First-principles data

Compound  Symmetry  System  Method  Remark  Result  experiment
Ca3Ga2N4  C2/c  -  DFT-r2SCAN  -  average volume per atom 13.6 Å^3/atom  -
SrNb2O6  P21/c  interstitial Be  the study of a defect in HSE06 (with r²SCAN's lattice and size correction)  -  deepest defect transition level measured from the nearer of the VBM and CBM (HSE06) 0.53 eV  -
Cu2C5NH12Br3  P-1, #2  -  r²SCAN+rVV10  -  mass per unit volume 2.93 g cm⁻³; formation energy with respect to competing phases 60 meV per atom; E_coh per atom 3.93 eV/atom  -
Ag4 Se4 Sn1  Cmcm, #63  -  DFT-HSE06  -  calculated minimum direct band gap 0.10 eV  -
Mg4 Se3 Te1  P-43m, #215  -  DFT-HSE06  -  calculated minimum direct band gap 3.02 eV; calculated fundamental gap including spin–orbit effects 2.82 eV  -
rock-salt YSb(100) slab  -  -  DFT-r2SCAN  -  workfunction 4.07 eV  -
O4 Sn1 Sr2  Cmce, #64  -  DFT-HSE06  -  heat of formation -2.43 eV/atom  -
Mn3Co4Ge  Im-3m  -  DFT-r2SCAN  -  heat of formation -0.18 eV/atom  -
CuZr15O32  P1  (12-1) surface  DFT-r2SCAN  perhaps lowered by a distortion  γ_surf 1.42 J m⁻²  -
Pt2 Si1  P-62m, #189  -  DFT-r2SCAN  -  mass per unit volume 15.90 g cm⁻³; formation energy with respect to competing phases 122 meV per atom; E_coh per atom 5.99 eV/atom; density of states at the Fermi level 0.18 per eV per atom  density = 16.271 g/cm³ (β, Fe2P type, X-ray density)
double perovskite La2ZnRhO6  -  -  DFT-r2SCAN  -  heat of formation -2.50 eV/atom  -
Hf1 Ru1 Si1(110) slab  Ima2, #46  -  DFT-r2SCAN  -  γ_surf 2.61 J m⁻²  -
Nd2Ga2Te  R-3m  (10-17) surface  DFT-r2SCAN  -  γ_surf 0.99 J m⁻²  -
Ca10 O1 Rh4  P-1, #2  no spin  DFT-r2SCAN  -  heat of formation -0.67 eV/atom  -
Hf1 Se2  P-3m1, #164  -  a calculation of effective masses (r²SCAN on HSE06+D3's structure, without spin-orbit coupling)  -  abs(E_v↑ − E_v↓) 0.00 eV  -
Na9ScMo6O24  R-3  -  DFT-HSE06  -  calculated band gap 5.72 eV  -